DFT results

1. Zn$_3$Sr in No. 194: PBE ΔE$_f$ -0.18 eV/atom
2. MgPH in No. 5: r²SCAN ΔE$_f$ -0.45 eV/atom
3. ScPdAs in P63mc: r2SCAN+rVV10 ΔE$_f$ -1.15 eV/atom
4. Al$_2$Cu$_2$Si$_3$P$_7$ in No. 5: r²SCAN ΔE$_f$ -0.38 eV/atom
5. CaHf2S4 in P2/m: PBEsol ΔE$_f$ -1.77 eV/atom
6. Nb$_2$Na$_2$KO$_4$ in No. 166: PBEsol ΔE$_f$ -1.96 eV/atom
7. SnCs$_2$O$_2$ in No. 19: r2SCAN+rVV10 ΔE$_f$ -1.58 eV/atom
8. GaB$_2$F$_7$ in No. 1: r2SCAN+rVV10 ΔE$_f$ -2.78 eV/atom